At the PET-OMat-S (machine-learned potential) level, CoFe2Si (P4/mmm) shows a lowest Γ-point phonon frequency excluding acoustic modes (imaginary reported as negative) of 165.2 cm⁻¹.
According to SevenNet-l3i5 (machine-learned potential), HfCoNi2Si4 (Pm) has a lowest Γ-point phonon frequency excluding acoustic modes (imaginary reported as negative) of 108.4 cm⁻¹.
At the PET-MAD-S 1.6 (machine-learned potential) level, WTi (Cmmm) (uniaxial strain ε = -3% along [010]) shows a lowest Γ-point phonon frequency excluding acoustic modes (imaginary reported as negative) of 140.2 cm⁻¹.
According to MACE-MPA-0 (machine-learned potential), SnHgCu2O4 (I-42m) (remark: doubtful: it relaxed to a cell whose proportions differ from the given one's by over 8%) has a lowest Γ-point phonon frequency excluding acoustic modes (imaginary reported as negative) of -63.58 cm⁻¹.